Calculated properties

HfZr2SnO8 in P-42m by HSE (remark: doubtful: it includes the strain energy of another functional's geometry) → energy of formation -3.14 eV/atom
Ti4C5 in I4/m by r²SCAN+SOC → energy of formation -0.17 eV/atom
ScPtPdZn in I-4m2 by r²SCAN → energy of formation -0.95 eV/atom
Hg3Te2I2 in I213 by MS1 → energy of formation -0.33 eV/atom